baddeleyite (ZrO2), Au substitutional on Zr, net spin 1 μB at charge -4 and 0 μB at charge -5 by HISS + one-dimensional multiphonon theory with HSE06 coupling (remark: it has rearranged away from the named sites; one charge is never the lowest (negative U); an unsure charge correction; other routes probably dominate; the repulsion is overstated; such values missed their lab check badly, and real capture can be far faster) → electron-capture cross section of the -4 charge state at 300 K, direct multiphonon process 1.7e-22 cm²
ordered Hf0.5Zr0.5O2 in Pc, No. 7, W-H pair (W_{Hf}–H_{i}), net spin 2 μB at charge +1 and 1 μB at charge 0, in a metastable form at charge +1 by HSE06 + one-dimensional multiphonon theory (remark: a lower electronic state was found; one vibration describes it poorly; from an extrapolated curve; near or past the s-wave limit, so it only shows fast capture; such values missed their lab check badly, and real capture can be far faster) → electron-capture cross section of the +1 charge state at 300 K, direct multiphonon process 7.6e-14 cm², electron-capture cross section of the +1 charge state at 150 K, direct multiphonon process 1.4e-13 cm², electron-capture cross section of the +1 charge state at 450 K, direct multiphonon process 5.7e-14 cm², direct multiphonon rate coefficient for electron capture at T = 300 K into the defect with initial charge q = +1 6.6e-07 cm³/s, E_σ for electron capture near 300 K, initial charge state q = +1 -0.02 eV
corundum (Al2O3), Sn substitutional on Al, net spin 0 μB at charge +1 and 1 μB at charge 0 by DD-r2SCAN + one-dimensional multiphonon theory with HSE06 coupling (remark: one charge is never the lowest (negative U); from an extrapolated curve; near or past the s-wave limit, so it only shows fast capture; such values missed their lab check badly, and real capture can be far faster) → electron-capture cross section of the +1 charge state at 300 K, direct multiphonon process 7.6e-14 cm²
monoclinic HfO2, Ti-vacancy pair (Ti_{Hf}–V_{O}), on the O site with 4 Hf neighbours at a mean 2.20 Å, net spin 1 μB at charge -1 and 2 μB at charge -2 by r2SCAN + one-dimensional multiphonon theory with HSE06 coupling (remark: such values missed their lab check badly, and real capture can be far faster) → electron-capture cross section of the -1 charge state at 300 K, direct multiphonon process 5.8e-18 cm²
β-Ga2O3, Se substitutional on O, on the O site with 3 Ga neighbours at a mean 1.91 Å, net spin 0 μB at charge +2 and 1 μB at charge +1 by HSE06 + one-dimensional multiphonon theory (remark: a lower electronic state was found; one charge is never the lowest (negative U); one vibration describes it poorly; from an extrapolated curve; other routes probably dominate; such values missed their lab check badly, and real capture can be far faster) → electron-capture cross section of the +2 charge state at 300 K, direct multiphonon process 5.1e-15 cm², electron-capture cross section of the +2 charge state at 150 K, direct multiphonon process 1.1e-14 cm², electron-capture cross section of the +2 charge state at 450 K, direct multiphonon process 3e-15 cm², direct multiphonon rate coefficient for electron capture at T = 300 K into the defect with initial charge q = +2 1.2e-07 cm³/s, E_σ for electron capture near 300 K, initial charge state q = +2 -0.03 eV
diamond cubic Si in Fd-3m, No. 227, Zn-O pair (Zn_{Si}–O_{i}), net spin 0 μB at charge 0 and 1 μB at charge -1, in a metastable form at charge 0 by r2SCAN + one-dimensional multiphonon theory with HSE06 coupling (remark: from an extrapolated curve; such values missed their lab check badly, and real capture can be far faster) → electron-capture cross section of the 0 charge state at 300 K, direct multiphonon process 1.6e-14 cm²
beta-Si3N4, C-vacancy pair (C_{N}–V_{N}), on the N site with 3 Si neighbours at a mean 1.73 Å and the N site with 3 Si neighbours at a mean 1.74 Å, net spin 0 μB at charge +2 and 1 μB at charge +1, in a metastable form at charge +1 by HISS + one-dimensional multiphonon theory with HSE06 coupling (remark: one charge is never the lowest (negative U); such values missed their lab check badly, and real capture can be far faster) → σ_p (direct multiphonon, 300 K, q = +1) 4.3e-18 cm²
4H-SiC in P63mc, Fe on Si's site, on the hexagonal site of Si, net spin 4 μB at charge 0 and 5 μB at charge -1 by r2SCAN + one-dimensional multiphonon theory with HSE06 coupling (remark: from an extrapolated curve; other routes probably dominate; such values missed their lab check badly, and real capture can be far faster) → σ_p (direct multiphonon, 300 K, q = -1) 1.3e-15 cm²
B4 ZnO, Au substitutional on Zn, net spin 0 μB at charge +1 and 1 μB at charge 0 by r2SCAN + one-dimensional multiphonon theory with HSE06 coupling (remark: one vibration describes it poorly; other routes probably dominate; such values missed their lab check badly, and real capture can be far faster) → electron-capture cross section of the +1 charge state at 300 K, direct multiphonon process 4.1e-16 cm²
zinc-blende InP in F-43m, No. 216, Ag substitutional on In, net spin 1 μB at charge -1 and 0 μB at charge -2 by DD-r2SCAN + one-dimensional multiphonon theory with HSE06 coupling (remark: from an extrapolated curve; other routes probably dominate; such values missed their lab check badly, and real capture can be far faster) → σ_p (direct multiphonon, 300 K, q = -2) 1.8e-21 cm²
wurtzite GaN in P63mc, In on Ga's site next to interstitial N, net spin 1 μB at charge +2 and 2 μB at charge +1 by HSE06 + one-dimensional multiphonon theory (remark: the pair isn't bound at some charges; other routes probably dominate; such values missed their lab check badly, and real capture can be far faster) → electron-capture cross section of the +2 charge state at 300 K, direct multiphonon process 4.1e-22 cm², electron-capture cross section of the +2 charge state at 150 K, direct multiphonon process 1.5e-23 cm², electron-capture cross section of the +2 charge state at 450 K, direct multiphonon process 7.6e-21 cm², direct multiphonon rate coefficient for electron capture at T = 300 K into the defect with initial charge q = +2 1.1e-14 cm³/s, E_σ for electron capture near 300 K, initial charge state q = +2 0.17 eV
InGaZnO4 in P2/m, No. 10, Ga-vacancy pair (Ga_{Zn}–V_{In}), with its cations ordered, on the In site with 6 O neighbours at a mean 2.19 Å, net spin 2 μB at charge 0 and 1 μB at charge -1 by HSE06 + one-dimensional multiphonon theory (remark: one charge is never the lowest (negative U); the same atoms are lower as another defect; the carrier changes its orbital on the way; from an extrapolated curve; such values missed their lab check badly, and real capture can be far faster) → electron-capture cross section of the 0 charge state at 300 K, direct multiphonon process 1.1e-17 cm², electron-capture cross section of the 0 charge state at 150 K, direct multiphonon process 2.4e-18 cm², electron-capture cross section of the 0 charge state at 450 K, direct multiphonon process 2.7e-17 cm², direct multiphonon rate coefficient for electron capture at T = 300 K into the defect with initial charge q = 0 2.5e-10 cm³/s, E_σ for electron capture near 300 K, initial charge state q = 0 0.06 eV
zinc-blende GaAs, C interstitial defect, net spin 1 μB at charge +1 and 2 μB at charge 0, in a metastable form at charge +1 by DD-r2SCAN + one-dimensional multiphonon theory with HSE06 coupling (remark: the spin is unsure; from an extrapolated curve; such values missed their lab check badly, and real capture can be far faster) → σ_p (direct multiphonon, 300 K, q = 0) 8.4e-15 cm²
cubic Y2O3, Bi substitutional on Y, on the Y site with 6 O neighbours at a mean 2.28 Å, net spin 0 μB at charge +2 and 1 μB at charge +1 by HISS + one-dimensional multiphonon theory with HSE06 coupling (remark: one charge is never the lowest (negative U); the host also self-traps holes; such values missed their lab check badly, and real capture can be far faster) → σ_p (direct multiphonon, 300 K, q = +1) 2e-22 cm²
low quartz (SiO2), B-Cu pair (B_{Si}–Cu_{i}), net spin 1 μB at charge -1 and 0 μB at charge -2, in a metastable form at charge -2 by HSE06 + one-dimensional multiphonon theory (remark: one charge is never the lowest (negative U); the repulsion is overstated; such values missed their lab check badly, and real capture can be far faster) → electron-capture cross section of the -1 charge state at 300 K, direct multiphonon process 2.1e-18 cm², electron-capture cross section of the -1 charge state at 150 K, direct multiphonon process 1e-19 cm², electron-capture cross section of the -1 charge state at 450 K, direct multiphonon process 8e-18 cm², direct multiphonon rate coefficient for electron capture at T = 300 K into the defect with initial charge q = -1 3.5e-11 cm³/s, E_σ for electron capture near 300 K, initial charge state q = -1 0.10 eV
CaF2 in Fm-3m, Y on Ca's site, net spin 0 μB at charge +1 and 1 μB at charge 0 by r2SCAN + one-dimensional multiphonon theory with HSE06 coupling (remark: one charge is never the lowest (negative U); from an extrapolated curve; other routes probably dominate; such values missed their lab check badly, and real capture can be far faster) → electron-capture cross section of the +1 charge state at 300 K, direct multiphonon process 1.3e-15 cm²
α-quartz GeO2, B substitutional on Ge, net spin 2 μB at charge +1 and 1 μB at charge 0, in a metastable form at charge 0 by HSE06 + one-dimensional multiphonon theory (remark: the same atoms are lower as another defect; the carrier changes its orbital on the way; from an extrapolated curve; such values missed their lab check badly, and real capture can be far faster) → σ_p (direct multiphonon, 300 K, q = 0) 2.9e-16 cm², σ_p (direct multiphonon, 150 K, q = 0) 2.4e-16 cm², σ_p (direct multiphonon, 450 K, q = 0) 3.2e-16 cm², nonradiative hole capture coefficient at 300 K, direct multiphonon emission, for a centre initially in charge state 0 1.1e-09 cm³/s, activation energy of the hole capture cross section near 300 K for charge state 0 0.01 eV
anatase TiO2 in I41/amd, No. 141, N substitutional on O, net spin 0 μB at charge +1 and 1 μB at charge 0, in a metastable form at charge +1 by r2SCAN + one-dimensional multiphonon theory with HSE06 coupling (remark: one charge is never the lowest (negative U); a lower electronic state was found; other routes probably dominate; such values missed their lab check badly, and real capture can be far faster) → electron-capture cross section of the +1 charge state at 300 K, direct multiphonon process 3e-24 cm²
ZrSiO4 in I41/amd, P on Si's site, net spin 0 μB at charge +1 and 1 μB at charge 0 by DD-r2SCAN + one-dimensional multiphonon theory with HSE06 coupling (remark: one charge is never the lowest (negative U); from an extrapolated curve; near or past the s-wave limit, so it only shows fast capture; such values missed their lab check badly, and real capture can be far faster) → electron-capture cross section of the +1 charge state at 300 K, direct multiphonon process 2.8e-13 cm²
wurtzite AlN in P63mc, No. 186, Co substitutional on Al, net spin 5 μB at charge +1 and 4 μB at charge 0 by HSE06 + one-dimensional multiphonon theory (remark: other routes probably dominate; such values missed their lab check badly, and real capture can be far faster) → σ_p (direct multiphonon, 300 K, q = 0) 2.8e-18 cm², σ_p (direct multiphonon, 150 K, q = 0) 4e-18 cm², σ_p (direct multiphonon, 450 K, q = 0) 2.2e-18 cm², nonradiative hole capture coefficient at 300 K, direct multiphonon emission, for a centre initially in charge state 0 2.6e-11 cm³/s, activation energy of the hole capture cross section near 300 K for charge state 0 -0.01 eV
tetragonal SrTiO3 in I4/mcm, No. 140, Zn substitutional on Ti, net spin 1 μB at charge -1 and 0 μB at charge -2 by HISS + one-dimensional multiphonon theory with HSE06 coupling (remark: one charge is never the lowest (negative U); depends on the cell's size; may include a distortion of the host itself; such values missed their lab check badly, and real capture can be far faster) → electron-capture cross section of the -1 charge state at 300 K, direct multiphonon process 2.8e-24 cm²
zinc-blende GaP in F-43m, No. 216, Sb substitutional on Ga, net spin 0 μB at charge +2 and 1 μB at charge +1 by r2SCAN + one-dimensional multiphonon theory with HSE06 coupling (remark: from an extrapolated curve; other routes probably dominate; such values missed their lab check badly, and real capture can be far faster) → electron-capture cross section of the +2 charge state at 300 K, direct multiphonon process 8.1e-23 cm²